Calculated properties

formula & functional & remark & W_sep [J/m^2] \\
\hline
Σ59 (7-13)[11-2] symmetric tilt grain boundary in rock-salt HfN & DFT (PBEsol) & not checked against measurements & 2.56 \\
(55-7)/(-1-13)[1-10] asymmetric tilt CSL boundary (Σ = 3) in B1-phase TiN & DFT (r2SCAN) & not checked against measurements & 3.21 \\